Calculations on the gas-phase reaction between SiHCl3 and atomic O yielding SiCl3 and OH by abstraction with transition-state theory with Eckart tunneling on ωB97M-V//ωB97X-D3(BJ) yield a log10 of the reaction probability per collision (100 °C, high-pressure limit) of -3.6, a log10 of the reaction probability per collision (200 °C, high-pressure limit) of -3.5, a log10 of the reaction probability per collision (300 °C, high-pressure limit) of -3.3 and a log10 of the reaction probability per collision (400 °C, high-pressure limit) of -3.2.
Calculations on the gas-phase ligand exchange MoOCl4 + CH3C(O)OH → MoO(CH3C(O)O)Cl3 + HCl with transition-state theory with Eckart tunneling on ωB97M-V//ωB97X-D3(BJ) (remark: this method missed its lab check on rates; overstated, as the saddle lies below the reactants) yield a log10 of the reaction probability per collision (100 °C, high-pressure limit) of -3.3, a log10 of the reaction probability per collision (200 °C, high-pressure limit) of -3.7, a log10 of the reaction probability per collision (300 °C, high-pressure limit) of -4.0 and a log10 of the reaction probability per collision (400 °C, high-pressure limit) of -4.1.
Calculations on the gas-phase silylation reaction Pt(CH3)2(CO)2 + Si2H6 → Pt(SiH3)(CH3)(CO)2 + SiH3CH3 with transition-state theory with Eckart tunneling on ωB97M-V//ωB97X-D3(BJ) (remark: not checked against measurements; a far lower saddle may exist) yield a log10 of the reaction probability per collision (100 °C, high-pressure limit) of -18.0, a log10 of the reaction probability per collision (200 °C, high-pressure limit) of -15.5, a log10 of the reaction probability per collision (300 °C, high-pressure limit) of -13.9 and a log10 of the reaction probability per collision (400 °C, high-pressure limit) of -12.7.
With transition-state theory with Eckart tunneling on ωB97M-V//ωB97X-D3(BJ), we obtain for the protonolysis reaction SiBr4(g) + (CH3)3CNH2(g) → SiBr3NHC(CH3)3(g) + HBr(g) (remark: this method missed its lab check on rates) a log10 of the reaction probability per collision (100 °C, high-pressure limit) of -11.1, a log10 of the reaction probability per collision (200 °C, high-pressure limit) of -10.1, a log10 of the reaction probability per collision (300 °C, high-pressure limit) of -9.4 and a log10 of the reaction probability per collision (400 °C, high-pressure limit) of -8.9.
With transition-state theory with Eckart tunneling on ωB97M-V//ωB97X-D3(BJ), we obtain for the gas-phase silylation reaction MoOF4 + Si2Cl6 → MoO(SiCl3)F3 + SiCl3F (remark: not checked against measurements) a log10 of the reaction probability per collision (100 °C, high-pressure limit) of -27.0, a log10 of the reaction probability per collision (200 °C, high-pressure limit) of -22.6, a log10 of the reaction probability per collision (300 °C, high-pressure limit) of -19.6 and a log10 of the reaction probability per collision (400 °C, high-pressure limit) of -17.5.
With transition-state theory with Eckart tunneling on ωB97M-V//ωB97X-D3(BJ), we obtain for the protonolysis reaction Ti(CH3O)2I2(g) + CH3OH(g) → Ti(CH3O)3I(g) + HI(g) (remark: this method missed its lab check on rates) a log10 of the reaction probability per collision (100 °C, high-pressure limit) of -5.0, a log10 of the reaction probability per collision (200 °C, high-pressure limit) of -5.1, a log10 of the reaction probability per collision (300 °C, high-pressure limit) of -5.2 and a log10 of the reaction probability per collision (400 °C, high-pressure limit) of -5.2.
Calculations on the gas-phase oxidative addition Ru(PhEt) + H2S → RuH(PhEt)(SH) (PhEt: ethylbenzene) with transition-state theory with Eckart tunneling on ωB97M-V//ωB97X-D3(BJ) (ωB97X-V for some structures) (remark: this method missed its lab check on rates; in ωB97M-V at 300 °C it's limited by collisions, so only an upper bound; needs a change of spin, so may be far slower; overstated, as the saddle lies below the reactants; may be far slower at low pressure) yield a log10 of the reaction probability per collision (100 °C, triplet path, high-pressure limit) of 0.0, a log10 of the reaction probability per collision (200 °C, triplet path, high-pressure limit) of 0.0, a log10 of the reaction probability per collision (300 °C, triplet path, high-pressure limit) of 0.0 and a log10 of the reaction probability per collision (400 °C, triplet path, high-pressure limit) of 0.0.
Calculations on the gas-phase protolysis Mo(CH2CHCH2)Cp(CO)2 + (CH3)2NNH2 → Mo(CH3N(CH3)NH)Cp(CO)2 + CH3CHCH2 with transition-state theory with Eckart tunneling on ωB97M-V//ωB97X-D3(BJ) (remark: this method missed its lab check on rates) yield a log10 of the reaction probability per collision (100 °C, high-pressure limit) of -22.5, a log10 of the reaction probability per collision (200 °C, high-pressure limit) of -19.2, a log10 of the reaction probability per collision (300 °C, high-pressure limit) of -16.9 and a log10 of the reaction probability per collision (400 °C, high-pressure limit) of -15.3.
Calculations on the gas-phase abstraction by NH2 from Sb(N(CH3)2)3, giving Sb(CH3NCH2)(N(CH3)2)2 + NH3 with transition-state theory with Eckart tunneling on ωB97M-V//ωB97X-D3(BJ) yield a log10 of the reaction probability per collision (100 °C, high-pressure limit) of -5.8, a log10 of the reaction probability per collision (200 °C, high-pressure limit) of -5.4, a log10 of the reaction probability per collision (300 °C, high-pressure limit) of -5.2 and a log10 of the reaction probability per collision (400 °C, high-pressure limit) of -5.0.
With transition-state theory with Eckart tunneling on ωB97M-V//ωB97X-D3(BJ), we obtain for the gas-phase ligand exchange SiH(N(CH3)2)3 + SiH2Cl2 → SiHCl(N(CH3)2)2 + SiH2ClN(CH3)2 (remark: not checked against measurements; part of the path wasn't followed, so the barrier may be higher) a log10 of the reaction probability per collision (100 °C, high-pressure limit) of -12.5, a log10 of the reaction probability per collision (200 °C, high-pressure limit) of -11.3, a log10 of the reaction probability per collision (300 °C, high-pressure limit) of -10.5 and a log10 of the reaction probability per collision (400 °C, high-pressure limit) of -9.9.
Calculations on the protonolysis reaction Al(C2H5)(NH2)2(g) + NH3(g) → Al(NH2)3(g) + C2H6(g) with transition-state theory with Eckart tunneling on ωB97M-V//ωB97X-D3(BJ) (remark: this method missed its lab check on rates) yield a log10 of the reaction probability per collision (100 °C, high-pressure limit) of -10.1, a log10 of the reaction probability per collision (200 °C, high-pressure limit) of -9.0, a log10 of the reaction probability per collision (300 °C, high-pressure limit) of -8.1 and a log10 of the reaction probability per collision (400 °C, high-pressure limit) of -7.5.
Calculations on the gas-phase protolysis Rh(EtCp)(CO)2 + HCl → RhCl(CO)2 + EtCpH (EtCpH: 1-ethylcyclopentadiene) with transition-state theory with Eckart tunneling on ωB97M-V//ωB97X-D3(BJ) (remark: this method missed its lab check on rates) yield a log10 of the reaction probability per collision (100 °C, high-pressure limit) of -18.4, a log10 of the reaction probability per collision (200 °C, high-pressure limit) of -15.4, a log10 of the reaction probability per collision (300 °C, high-pressure limit) of -13.5 and a log10 of the reaction probability per collision (400 °C, high-pressure limit) of -12.1.
Calculations on the protonolysis reaction Si(CH3)4(g) + HI(g) → SiI(CH3)3(g) + CH4(g) with transition-state theory with Eckart tunneling on ωB97M-V//ωB97X-D3(BJ) (remark: this method missed its lab check on rates) yield a log10 of the reaction probability per collision (100 °C, high-pressure limit) of -22.3, a log10 of the reaction probability per collision (200 °C, high-pressure limit) of -18.3, a log10 of the reaction probability per collision (300 °C, high-pressure limit) of -15.7 and a log10 of the reaction probability per collision (400 °C, high-pressure limit) of -13.9.
Calculations on the gas-phase abstraction Al(C2H5)3 + Br → Al(C2H4)(C2H5)2 + HBr with transition-state theory with Eckart tunneling on ωB97M-V//ωB97X-D3(BJ) (remark: overstated, as the saddle lies below the reactants; the pair may be trapped as a complex) yield a log10 of the reaction probability per collision (100 °C, high-pressure limit) of -3.7, a log10 of the reaction probability per collision (200 °C, high-pressure limit) of -3.6, a log10 of the reaction probability per collision (300 °C, high-pressure limit) of -3.5 and a log10 of the reaction probability per collision (400 °C, high-pressure limit) of -3.4.
Calculations on the protonolysis reaction Ta(CH3)3Cl2(g) + CH3OH(g) → Ta(CH3O)(CH3)3Cl(g) + HCl(g) with transition-state theory with Eckart tunneling on ωB97M-V//ωB97X-D3(BJ) (remark: this method missed its lab check on rates) yield a log10 of the reaction probability per collision (100 °C, high-pressure limit) of -7.6, a log10 of the reaction probability per collision (200 °C, high-pressure limit) of -7.0, a log10 of the reaction probability per collision (300 °C, high-pressure limit) of -6.6 and a log10 of the reaction probability per collision (400 °C, high-pressure limit) of -6.2.
With transition-state theory with Eckart tunneling on ωB97M-V//ωB97X-D3(BJ), we obtain for the gas-phase ligand exchange Mo((CH3)3CN)2Cl2 + SiH3N(CH3)2 → Mo((CH3)3CN)2(N(CH3)2)Cl + SiH3Cl (remark: not checked against measurements) a log10 of the reaction probability per collision (100 °C, high-pressure limit) of -8.7, a log10 of the reaction probability per collision (200 °C, high-pressure limit) of -8.4, a log10 of the reaction probability per collision (300 °C, high-pressure limit) of -8.1 and a log10 of the reaction probability per collision (400 °C, high-pressure limit) of -7.9.
With transition-state theory with Eckart tunneling on ωB97M-V//ωB97X-D3(BJ), we obtain for the protonolysis reaction SiHI(CH3)2(g) + HI(g) → SiHI2CH3(g) + CH4(g) (remark: this method missed its lab check on rates) a log10 of the reaction probability per collision (100 °C, high-pressure limit) of -26.3, a log10 of the reaction probability per collision (200 °C, high-pressure limit) of -21.6, a log10 of the reaction probability per collision (300 °C, high-pressure limit) of -18.5 and a log10 of the reaction probability per collision (400 °C, high-pressure limit) of -16.4.
Calculations on the protonolysis reaction SiF(NH2)3(g) + NH3(g) → Si(NH2)4(g) + HF(g) with transition-state theory with Eckart tunneling on ωB97M-V//ωB97X-D3(BJ) (remark: this method missed its lab check on rates; part of the path wasn't followed, so the barrier may be higher) yield a log10 of the reaction probability per collision (100 °C, high-pressure limit) of -18.9, a log10 of the reaction probability per collision (200 °C, high-pressure limit) of -16.0, a log10 of the reaction probability per collision (300 °C, high-pressure limit) of -14.1 and a log10 of the reaction probability per collision (400 °C, high-pressure limit) of -12.8.
With transition-state theory with Eckart tunneling on ωB97M-V//ωB97X-D3(BJ), we obtain for SiH2(CH3)(N(CH3)2)(g) + SiH4(g) → SiH3N(CH3)2(g) + SiH3CH3(g) (remark: not checked against measurements) a log10 of the reaction probability per collision (100 °C, high-pressure limit) of -42.0, a log10 of the reaction probability per collision (200 °C, high-pressure limit) of -34.2, a log10 of the reaction probability per collision (300 °C, high-pressure limit) of -29.1 and a log10 of the reaction probability per collision (400 °C, high-pressure limit) of -25.5.
With transition-state theory with Eckart tunneling on ωB97M-V//ωB97X-D3(BJ), we obtain for the gas-phase protolysis MoBr4 + HCl → MoBr3Cl + HBr (remark: this method missed its lab check on rates; part of the path wasn't followed, so the barrier may be higher) a log10 of the reaction probability per collision (100 °C, high-pressure limit) of -11.7, a log10 of the reaction probability per collision (200 °C, high-pressure limit) of -9.9, a log10 of the reaction probability per collision (300 °C, high-pressure limit) of -8.6 and a log10 of the reaction probability per collision (400 °C, high-pressure limit) of -7.7.
Calculations on the homogeneous gas reaction in which ReF6 and SiH2Cl2 swap ligands to yield ReClF5 and SiH2ClF with transition-state theory with Eckart tunneling on ωB97M-V//ωB97X-D3(BJ) (remark: not checked against measurements; strong spin-orbit coupling is left out) yield a log10 of the reaction probability per collision (100 °C, high-pressure limit) of -20.4, a log10 of the reaction probability per collision (200 °C, high-pressure limit) of -17.3, a log10 of the reaction probability per collision (300 °C, high-pressure limit) of -15.2 and a log10 of the reaction probability per collision (400 °C, high-pressure limit) of -13.8.
With transition-state theory with Eckart tunneling on ωB97M-V//ωB97X-D3(BJ), we obtain for the gas-phase oxidative addition RhCp + H2S → RhHCp(SH) (remark: this method missed its lab check on rates; in ωB97M-V at 300 °C it's limited by collisions, so only an upper bound; part of the path wasn't followed, so the barrier may be higher; needs a change of spin, so may be far slower; overstated, as the saddle lies below the reactants; may be far slower at low pressure) a log10 of the reaction probability per collision (100 °C, triplet path, high-pressure limit) of 0.0, a log10 of the reaction probability per collision (200 °C, triplet path, high-pressure limit) of 0.0, a log10 of the reaction probability per collision (300 °C, triplet path, high-pressure limit) of 0.0 and a log10 of the reaction probability per collision (400 °C, triplet path, high-pressure limit) of 0.0.
Calculations on the protonolysis reaction SiH2I2(g) + HBr(g) → SiH2BrI(g) + HI(g) with transition-state theory with Eckart tunneling on ωB97M-V//ωB97X-D3(BJ) (remark: this method missed its lab check on rates) yield a log10 of the reaction probability per collision (100 °C, high-pressure limit) of -24.2, a log10 of the reaction probability per collision (200 °C, high-pressure limit) of -19.8, a log10 of the reaction probability per collision (300 °C, high-pressure limit) of -17.0 and a log10 of the reaction probability per collision (400 °C, high-pressure limit) of -14.9.
With transition-state theory with Eckart tunneling on ωB97M-V//ωB97X-D3(BJ), we obtain for the homogeneous gas reaction in which Al(C2H5)2Cl and Zn(C2H5)2 swap ligands to yield Al(C2H5)3 and Zn(C2H5)Cl (remark: not checked against measurements; overstated, as the saddle lies below the reactants) a log10 of the reaction probability per collision (100 °C, high-pressure limit) of -4.8, a log10 of the reaction probability per collision (200 °C, high-pressure limit) of -5.1, a log10 of the reaction probability per collision (300 °C, high-pressure limit) of -5.3 and a log10 of the reaction probability per collision (400 °C, high-pressure limit) of -5.5.
With transition-state theory with Eckart tunneling on ωB97M-V//ωB97X-D3(BJ), we obtain for the gas-phase ligand exchange NiCl2 + CH3C(O)OH → Ni(CH3C(O)O)Cl + HCl (remark: this method missed its lab check on rates; overstated, as the saddle lies below the reactants) a log10 of the reaction probability per collision (100 °C, high-pressure limit) of -0.2, a log10 of the reaction probability per collision (200 °C, high-pressure limit) of -0.8, a log10 of the reaction probability per collision (300 °C, high-pressure limit) of -1.3 and a log10 of the reaction probability per collision (400 °C, high-pressure limit) of -1.7.
Calculations on the protonolysis reaction Al(C2H5)3(g) + PH3(g) → Al(C2H5)2(PH2)(g) + C2H6(g) with transition-state theory with Eckart tunneling on ωB97M-V//ωB97X-D3(BJ) (remark: this method missed its lab check on rates) yield a log10 of the reaction probability per collision (100 °C, high-pressure limit) of -15.7, a log10 of the reaction probability per collision (200 °C, high-pressure limit) of -13.4, a log10 of the reaction probability per collision (300 °C, high-pressure limit) of -11.8 and a log10 of the reaction probability per collision (400 °C, high-pressure limit) of -10.7.
With transition-state theory with Eckart tunneling on ωB97M-V//ωB97X-D3(BJ), we obtain for the protonolysis reaction In(CH3)F2(g) + HF(g) → InF3(g) + CH4(g) (remark: this method missed its lab check on rates) a log10 of the reaction probability per collision (100 °C, high-pressure limit) of -12.1, a log10 of the reaction probability per collision (200 °C, high-pressure limit) of -10.5, a log10 of the reaction probability per collision (300 °C, high-pressure limit) of -9.4 and a log10 of the reaction probability per collision (400 °C, high-pressure limit) of -8.5.
With transition-state theory with Eckart tunneling on ωB97M-V//ωB97X-D3(BJ), we obtain for the gas-phase abstraction Si(CH3)3(N(CH3)2) + CF3 → Si(CH3)3(N(CH2)(CH3)) + CHF3 a log10 of the reaction probability per collision (100 °C, high-pressure limit) of -6.3, a log10 of the reaction probability per collision (200 °C, high-pressure limit) of -6.1, a log10 of the reaction probability per collision (300 °C, high-pressure limit) of -6.0 and a log10 of the reaction probability per collision (400 °C, high-pressure limit) of -5.9.
Calculations on the gas-phase reaction Ni(dmap)2 + CH3 → Ni(CH3N(CH3)CHCH(CH3)O)(dmap) + CH4 (dmap: 1-dimethylamino-2-propoxide) with transition-state theory with Eckart tunneling on ωB97M-V//ωB97X-D3(BJ) (remark: not checked against measurements) yield a log10 of the reaction probability per collision (100 °C, high-pressure limit) of -9.4, a log10 of the reaction probability per collision (200 °C, high-pressure limit) of -8.4, a log10 of the reaction probability per collision (300 °C, high-pressure limit) of -7.7 and a log10 of the reaction probability per collision (400 °C, high-pressure limit) of -7.1.
Calculations on the protonolysis reaction SiBr(OH)3(g) + H2O(g) → Si(OH)4(g) + HBr(g) with transition-state theory with Eckart tunneling on ωB97M-V//ωB97X-D3(BJ) (remark: this method missed its lab check on rates) yield a log10 of the reaction probability per collision (100 °C, high-pressure limit) of -11.8, a log10 of the reaction probability per collision (200 °C, high-pressure limit) of -10.4, a log10 of the reaction probability per collision (300 °C, high-pressure limit) of -9.5 and a log10 of the reaction probability per collision (400 °C, high-pressure limit) of -8.8.
Calculations on the gas-phase abstraction Cu(iPr-amd) + NH2 → Cu(CH3CH(CH2)NC(CH3)NCH(CH3)CH3) + NH3 (iPr-amd: N,N'-diisopropylacetamidinate) with transition-state theory with Eckart tunneling on ωB97M-V//ωB97X-D3(BJ) (remark: not checked against measurements; overstated, as the saddle lies below the reactants; the pair may be trapped as a complex) yield a log10 of the reaction probability per collision (100 °C, high-pressure limit) of 0.0, a log10 of the reaction probability per collision (200 °C, high-pressure limit) of -0.3, a log10 of the reaction probability per collision (300 °C, high-pressure limit) of -0.8 and a log10 of the reaction probability per collision (400 °C, high-pressure limit) of -1.3.
With transition-state theory with Eckart tunneling on ωB97M-V//ωB97X-D3(BJ), we obtain for the homogeneous gas reaction in which CrO2Cl2 and SiH(CH3)3 swap ligands to yield CrH(O)2Cl and SiCl(CH3)3 (remark: not checked against measurements) a log10 of the reaction probability per collision (100 °C, high-pressure limit) of -15.1, a log10 of the reaction probability per collision (200 °C, high-pressure limit) of -13.1, a log10 of the reaction probability per collision (300 °C, high-pressure limit) of -11.8 and a log10 of the reaction probability per collision (400 °C, high-pressure limit) of -10.9.